Computed values

tetragonal Ag2 Si1 Te4 Zn1 (#82) / PET-OMat-S (machine-learned potential) / bulk modulus B$_0$: 41 GPa
rhombohedral C6 Ca1 Mg1 N6 O6 Sr1 (#146) / HISS / bulk modulus B$_0$: 74 GPa
orthorhombic B4 Ta2 Ti1 Zr1 (#25) / PET-MAD-S 1.6 (machine-learned potential) / bulk modulus B$_0$: 210 GPa
orthorhombic Br5 Fr1 K4 (#71) / PET-MAD-S 1.6+D3(BJ) (machine-learned potential) / bulk modulus B$_0$: 14 GPa